Simulation summary

Q: What does hybrid DFT (HSE06) give for ZrTeSe2 (P21/c, No. 14)?
A: The hole Fermi surface complexity factor (HSE06) is 1.7, the HSE06 hole effective mass along the lightest direction is 0.43 m_0, the HSE06-calculated hole mass m_h along the highest-mass direction is 2.29 m_0, the minimum vertical separation between the two highest valence bands near the VBM (HSE06) is 0.08 eV, the assured hole Fermi surface complexity factor (HSE06) is 1.7 and the assured valence-band density of states effective mass at the HSE06 level is 1.21 m_0.

Task: estimate the hybrid DFT (HSE06) result for As3Cl7 (P-1, No. 2).
Answer: theoretical min. direct gap 2.68 eV